Ba2PtAl in R3m, (11-20) slab, 4.4 Å thick layer / WC / surface energy per unit area 0.63 J/m2
PtCu3 in Pm-3m, Sb substituting for Cu, 1 in 24 / DFT-LDA (remark: doubtful: it includes the strain energy of another functional's geometry) / substitution energy E_sub -0.41 eV
La2RuSi in R3m, neutral interstitial ruthenium, supercell size: 28 atoms / DFT (r2SCAN) / maximum host-atom displacement 0.232 Å
Co2NiAg in P4mm, (110) slab, 7.3 Å thick layer / EAM (force field) / surface energy per unit area 1.50 J/m2
Fe7Co in P-6m2, (11-20) surface, 4.9 Å film / DFT (PBEsol) (remark: doubtful) / surface energy per unit area 4.07 J/m2
La3InO3 in C2/m, neutral vacancy on the indium sublattice, supercell size: 28 atoms / vdW-DF (remark: doubtful) / near-Fermi-level density of states (DOS, window half-width ≈ 0.4 eV) 0.313 states/eV per atom
MnAl2Ge, (001)-oriented slab, around 8 Å in thickness, indices relative to the ordered structure's axes, outermost Al exchanged for Ga / hybrid DFT (HSE06) / magnetic moment per atom 0.79 Bohr magnetons per atom
CsLiPbSe2 in C2/m, (110) surface, 8.6 Å film / DFT (PBEsol) / electron affinity χ 1.97 eV